With harmonic transition-state theory on RPBE//rev-vdW-DF2, we obtain for the reaction Ru(C2H5)Cp(CO)2* → Ru(C2H5)Cp(CO)* + CO* on Ru(0001) precovered with 10.1 H per nm² (1.59 nm² cell) (remark: the search may have missed a lower arrangement of the layer; may be too fast, as any rise to the separated fragments isn't counted) a log10 of the forward rate constant in s⁻¹ (200 °C) of 11.1, a log10 of the forward rate constant in s⁻¹ (300 °C) of 11.3, a log10 of the forward rate constant in s⁻¹ (400 °C) of 11.5 and a log10 of the reaction probability per collision from the gas (300 °C, if the layer doesn't block it) of -8.1.
Calculations on the reaction Mo(PhEt)2* → Mo(cyclo[C(CHCH3)CHCHCHCHCH])(PhEt)* + H* on Mo(110) precovered with 9.1 O per nm² (1.75 nm² cell, PhEt: ethylbenzene) with harmonic transition-state theory on r2SCAN+rVV10//rev-vdW-DF2 (remark: the same calculation in rev-vdW-DF2 missed its lab check on clean surfaces' barriers; includes a transfer of charge that depends on the cell, and is probably overstated) yield a log10 of the forward rate constant in s⁻¹ (200 °C) of 7.0, a log10 of the forward rate constant in s⁻¹ (300 °C) of 8.0 and a log10 of the forward rate constant in s⁻¹ (400 °C) of 8.7.